Calculated properties

## germanium, substitutional S adjacent to substitutional Bi, at the measured lattice, charge 0, spin 1/2, about Cs symmetry, nucleus: S with 3 Ge at 2.31 to 2.67 Å, part of the defect, 2.67 Å from the atom with the most spin
PBEsol on HSE06 geometries results
remark: this charge is never the stable one; sensitive to the k-mesh
e²Qq/h of ³³S: 20.1 MHz
atomic spin population (Voronoi partitioning): 0.116 electrons

## rutile tin(IV) oxide, O-site S, charge +1, spin 1/2, about C2v symmetry, nucleus: S with 3 Sn at 2.36 to 2.40 Å, part of the defect and with the most spin
DD-PBE0 on HSE06 geometries results
remark: this charge is never the stable one
e²Qq/h of ³³S: -32.4 MHz
atomic spin population (Voronoi partitioning): 0.776 electrons

## monoclinic hafnium(IV) oxide, vacancy on the Hf sublattice adjacent to O-site S, charge -1, spin 1/2, on the O site with 3 Hf at a mean 2.08 Å, about C1 symmetry, nucleus: S with 1 O at 1.61 Å and 2 Hf at 2.77 to 3.30 Å, part of the defect and with the most spin
PBEsol on HSE06 geometries results
remark: this charge is never the stable one
e²Qq/h of ³³S: 43.3 MHz
atomic spin population (Voronoi partitioning): 0.565 electrons

## aluminium nitride, N-site S adjacent to Al-site Hf, charge 0, spin 1, about C3v symmetry, nucleus: S with 3 Al at 2.19 Å and 1 Hf at 2.40 Å, part of the defect, 2.4 Å from the atom with the most spin
PBEsol on HSE06 geometries results
e²Qq/h of ³³S: 2.23 MHz
atomic spin population (Voronoi partitioning): 0.175 electrons

## 4H-SiC (P63mc), S on C's site next to a vacancy of Si, 4H polytype, charge +1, spin 3/2, on the hexagonal site of Si and the quasi-cubic site of C, about Cs symmetry, nucleus: S with 3 Si at 2.19 to 2.20 Å, part of the defect, 3.01 Å from the atom with the most spin
DD-PBE0 on HSE06 geometries results
remark: a state with opposed spins is lower; the ground state is unsure
e²Qq/h of ³³S: 7.24 MHz
atomic spin population (Voronoi partitioning): 0.103 electrons

## quartz (silicon(IV) oxide) (No. 154), vacancy on the Si sublattice adjacent to O-site S, charge +1, spin 1/2, about C1 symmetry, nucleus: S with 2 O at 1.57 to 1.59 Å, part of the defect and with the most spin
HSE06 results
remark: this charge is never the stable one; the sign means little, as η is near 1
e²Qq/h of ³³S: 37.6 MHz
asymmetry parameter of the electric-field-gradient (EFG) tensor: 0.98